Simulation summary

## monoclinic HfZn11Al [C2/m]
r2SCAN results
bulk modulus K: 107 GPa